Computed values

[vdW-DF] W3MoO12 (#47), under biaxial strain of +0.8% in the (010) plane: theoretical energy gap = 0.3 eV
[DFT (PBEsol)] Ca2In3GaB4O14 (#146): formation enthalpy = -2.3 eV per atom
[DFT (r2SCAN)] Na5FCl4 (#139): ρ = 2.084 g/cc, mean nearest-neighbour (NN) spacing = 2.563 Å, lattice constant a = 9.036 Å, lattice parameter c = 5.381 Å, d_avg (Na site to first-shell neighbours) = 2.676 Å
[DFT (r2SCAN)] Rh4AuMg3 (#141): average volume per atom = 15 Å3/atom
[hybrid DFT (HSE06)] Y3GaO6 (#36), ε_[100] = +2.4%, uniaxial: CBM effective mass = 0.46 m_e
[DFT (r2SCAN)] TaTi4W5 (P4/mmm) (remark: doubtful): arithmetic mean of the Voigt and Reuss shear moduli = 43.36 GPa, E_VRH = 121.7 GPa, VRH Poisson's ratio = 0.403, polycrystalline P-wave velocity = 4.469 km/s, transverse elastic wave velocity in the polycrystal = 1.802 km/s, Θ_D (elastic) = 240.8 K
[SevenNet-0 (machine-learned potential)] Zr2TlN (P63/mmc): C44 = 27.42 GPa, VRH Poisson's ratio = 0.382, polycrystalline P-wave velocity = 4.194 km/s, transverse elastic wave velocity in the polycrystal = 1.832 km/s, Θ_D (elastic) = 234.6 K
[TM] Rh2PbAs (#26) (remark: doubtful: it includes the strain energy of another functional's geometry): formation enthalpy = -0.2 eV per atom
[hybrid DFT (HSE06)] FeIr6Cu (P4/mmm): magnetic moment per atom = 0.7 Bohr magnetons per atom
[DFT (PBEsol)] AlSiSbN4 (#146): CBM effective mass = 0.39 m_e
[LAK] AlGeSb (P-3m1), on the lattice of GaGeSb: density of electronic states g(E) within roughly 0.2 eV on either side of the Fermi level = 0.050 states/eV per atom
[DFT (r2SCAN)] LiBaCa3B3N6 (#166): harmonic mean of the directional hole effective masses = 0.864 m_e